At the detailed balance with unit sticking on RPBE//rev-vdW-DF2 level, AlH2(CH3) surface species on a NiAl(100) slab with aluminum termination (remark: the same calculation in rev-vdW-DF2 missed its lab check on binding energies) shows a log₁₀ of the desorption rate coefficient in s⁻¹ at 200 °C of -6.5, a log₁₀ of the desorption rate coefficient in s⁻¹ at 300 °C of -2.5 and a log₁₀ of the desorption rate coefficient in s⁻¹ at 400 °C of 0.3.